{"formula": "In-Ga-O in the amorphous phase (In:Ga at. ratio 1:1)", "case": "O atom (bonded to 2 In and 2 Ga at 1.94 to 2.28 Å), defect-free, quenched sample 3", "xc": "r2SCAN with semicore states", "remark": "such values missed their lab check; a learned potential made the glass; the sign means little, as η is near 1", "quadrupole coupling C_Q of ¹⁷O [MHz]": -1.07}
{"formula": "2H-WS2", "sg": "P63/mmc", "case": "Cl on S's site next to interstitial H, 2H polytype, at the measured lattice, charge 0", "xc": "DFT (r2SCAN)", "Bader charge of W (one atom 2.5 Å from the defect's centre, the lower in value of 2 sorts there) [e]": 1.27, "Bader charge of W (mean over 2 atoms 2.5 Å from the defect's centre, the higher in value of 2 sorts there) [e]": 1.38, "Bader charge of S (mean over 2 atoms 3.0 Å from the defect's centre, the lower in value of 2 sorts there) [e]": -0.70, "Bader charge of S (one atom 3.0 Å from the defect's centre, the higher in value of 2 sorts there) [e]": -0.66, "Bader charge of S (mean over 2 atoms 3.2 Å from the defect's centre) [e]": -0.69, "Bader charge of S (mean over 2 atoms 3.5 Å from the defect's centre) [e]": -0.65}
{"formula": "elemental ruthenium", "sg": "P6₃/mmc, no. 194", "case": "copper on the ruthenium sublattice at the γ_us configuration for (101̄0) slip by 1/3[1̄21̄0]", "xc": "DFT (r2SCAN)", "remark": "not checked against measurements; the reference site may not be converged", "segregation energy (on the site nearest the fault plane, negative if bound) [eV]": -0.267, "segregation energy (on the lowest site near the fault, negative if bound) [eV]": -0.377}
{"formula": "the gas-phase dissociative electron attachment e⁻ + GaMe3(CO) → GaMe2(CO) + CH3⁻", "xc": "ωB97M-V//ωB97X-D3(BJ)", "remark": "not checked against measurements", "thermochemical threshold energy at 0 K [eV]": 3.01}
{"formula": "O⁻ formation from gaseous SiO(OH)₂ by electron-induced ion-pair dissociation, leaving Si(OH)₂⁺", "xc": "PBE0-D3(BJ)//ωB97X-D3(BJ)", "remark": "not checked against measurements", "thermochemical threshold energy at 0 K [eV]": 13.18}
{"formula": "alpha-aluminium trifluoride", "sg": "R3̄c, no. 167", "case": "W-on-Al substitution", "xc": "DD-RSH-CAM", "zero phonon line (hole capture at charge 0) [eV]": 8.39, "relaxation energy (hole capture at charge 0) [eV]": 1.51, "mean phonon energy (hole capture at charge 0) [meV]": 91, "lower bound on the Huang Rhys factor (hole capture at charge 0)": 16.7, "classical barrier to nonradiative capture (hole capture at charge 0) [eV]": 7.83, "emission peak if radiative (hole capture at charge 0) [eV]": 6.88}
{"formula": "diamond cubic elemental silicon", "case": "interstitial B diffusion, path: the lowest for long-range travel, charge +1", "xc": "DFT (PBEsol)", "remark": "a rival form or path lies close; the same calculation in r2SCAN missed its lab check", "lowest principal value of the saddle's elastic dipole less the ground state's orientation average (positive if it expands the crystal) [eV]": 8.5, "middle principal value of the saddle's elastic dipole less the ground state's orientation average (positive if it expands the crystal) [eV]": 8.5, "highest principal value of the saddle's elastic dipole less the ground state's orientation average (positive if it expands the crystal) [eV]": 17.5}
{"formula": "amorphous In-Zn oxide (In:Zn = 1:1)", "case": "H atom (neighbours In at 1.86 Å (which has 4 O), Zn at 1.90 Å (3 O), In at 2.17 Å (5 O); nearest O at 2.74 and 2.80 Å) at an O vacancy holding one H (charge +1; as H on metal; the missing O was bonded to 2 In and 1 Zn; nearest metals Zn at 1.9 Å, In at 1.9 Å, In at 2.1 Å, Zn at 3.4 Å and Zn at 3.5 Å)", "xc": "DFT (r2SCAN)", "remark": "such values missed their lab check, which had only other elements; a learned potential made the glass", "quadrupole coupling C_Q of ²H [MHz]": 0.048, "field-gradient asymmetry η": 0.62}
{"formula": "OH⁻ attack on a Si(OH)₃-NHCH₃ cluster representing SiCN with Si–N bond rupture in aqueous medium", "case": "3 further explicit waters, etchant at 1 mol/L, associative path", "xc": "PBE0-D3(BJ)/SMD//B3LYP-D4", "remark": "this method missed its lab check", "Gibbs energy of the reactant complex relative to the separated reactants (25 °C) [kJ/mol]": -6.5, "Gibbs energy of the first transition state relative to the separated reactants (Si-O forms and H transfer, 25 °C) [kJ/mol]": 46.8, "Gibbs energy of the first intermediate relative to the separated reactants (adduct, 25 °C) [kJ/mol]": 29.2, "Gibbs energy of the second transition state relative to the separated reactants (H transfer, 25 °C) [kJ/mol]": 29.6, "Gibbs energy of the second intermediate relative to the separated reactants (adduct, 25 °C) [kJ/mol]": 5.9, "Gibbs energy of the third intermediate relative to the separated reactants (adduct, 25 °C) [kJ/mol]": -9.5}
{"formula": "In-Zn-O in the amorphous phase (In:Zn at. ratio 5:1)", "case": "O atom (bonded to 4 In and 1 Zn; 2.87 Å from the defect) at interstitial H (charge -1; as H on metal; nearest metals In at 1.9 Å, In at 1.9 Å, Zn at 2.8 Å, Zn at 2.9 Å and In at 3.1 Å)", "xc": "DFT (r2SCAN)", "remark": "such values missed their lab check; a learned potential made the glass; usually not the lowest form at this charge; includes a lasting rearrangement of the glass", "quadrupole coupling C_Q of ¹⁷O [MHz]": 1.64, "field-gradient asymmetry η": 0.87}
{"formula": "an isolated pair of neutral Si and Sn atoms", "case": "lowest electronic state found, relative to the separate atoms", "xc": "scalar-relativistic CCSD(T)", "remark": "not checked against measurements; the basis may hold a barely bound electron too tightly", "interaction energy (0.45 Å apart) [eV]": 1773.3}
{"formula": "D019 Al3Y", "sg": "P63/mmc", "case": "r2SCAN structure", "xc": "r2SCAN + SOC", "product ρλ of resistivity and mean free path (constant mean free path, along a) [×10⁻¹⁶ Ω m²]": 26.5, "product ρλ of resistivity and mean free path (constant mean free path, along c) [×10⁻¹⁶ Ω m²]": 11.0, "product ρλ of resistivity and mean free path (constant mean free path, from the conductivity's mean over directions) [×10⁻¹⁶ Ω m²]": 18.0}
{"formula": "indium gallium zinc oxide", "sg": "P2/m, no. 10", "case": "In antisite on the Zn site, Ga and Zn ordered in rows, charge +1, atom: O with 2 Ga at 1.94 to 1.95 Å, 1 Zn at 2.07 Å and 1 In at 2.25 Å, 2.2 Å from the defect", "xc": "HSE06 ΔSCF on r2SCAN geometries", "remark": "such values missed their lab check", "core-level O 1s binding-energy shift (relative to the same site in the perfect crystal) [eV]": 0.84, "core-level O 1s binding-energy shift (relative to the mean over O's sites in the perfect crystal) [eV]": 1.11}
{"formula": "Cs₄Au₇Sn₂", "sg": "R3̄m, no. 166", "case": "r2SCAN structure", "xc": "r2SCAN + Boltzmann transport with a constant mean free path", "remark": "this method missed its lab check; a component's sign depends on the scattering that is assumed", "ordinary weak-field Hall coefficient at 295 K (negative if electron-like) (field along a) [×10⁻¹⁰ m³/C]": 0.711, "ordinary weak-field Hall coefficient at 295 K (negative if electron-like) (field along c) [×10⁻¹⁰ m³/C]": -36.1, "ordinary weak-field Hall coefficient at 295 K (negative if electron-like) (averaged over directions) [×10⁻¹⁰ m³/C]": -11.6}
{"formula": "gaseous TaO2Br", "case": "name: bromodioxotantalum", "xc": "ωB97X-D3(BJ)", "Ta-O distance (center to ligand) [Å]": 1.722, "Ta-Br distance [Å]": 2.461, "Br-Ta-O angle [degrees]": 113, "O-Ta-O angle [degrees]": 108}
{"formula": "amorphous phase of In-Ga-Zn-O with 4:2:3 cation stoichiometry", "case": "O atom (bonded to 2 In, 1 Ga and 1 Zn at 1.88 to 2.37 Å), defect-free, quenched sample 3", "xc": "LAK on r2SCAN geometries", "remark": "such values missed their lab check; a learned potential made the glass", "quadrupole coupling C_Q of ¹⁷O [MHz]": -1.97}